Task: estimate the r2SCAN+U result for MnFeO(BO3) [Pnma].
Answer: net spin moment 0.00 μB per atom

Q: What does r2SCAN+U give for iron sesquioxide (Fe2O3) [P42/ncm]?
A: The maximum on-site magnetic moment is 3.60 μB, the saturation magnetic polarisation J_s is 0.00 T and the FM stabilisation energy against the most favourable competing order is -364 meV per magnetic atom.
In the lab, Fe2O3 (maghemite (γ)) shows a saturation magnetisation of 0.528 T. In the lab, Fe2O3 (α, corundum, R-3c) shows an ordered moment of 5 μB (for Fe, approximate, neutron diffraction).

Task: estimate the r2SCAN result for Na3Sr9P7 [P-6].
Answer: formation energy -1.11 eV/atom

Q: What does r2SCAN+rVV10 give for β-chromium(II) diphosphate?
A: The maximum on-site magnetic moment is 3.09 μB, the saturation magnetic polarisation J_s is 0.00 T and the FM stabilisation energy against the most favourable competing order is -9 meV per magnetic atom.